Computed values

crystal & space group & method & result \\
\hline
TaHfC & R3m, #160 & GGA-PBEsol & volume 15 Å³/atom \\
CdPbRb2Cl6 & P4/mmm, #123 & PET-MAD-S 1.6 (machine-learned potential) & formation energy -1.7 eV/atom \\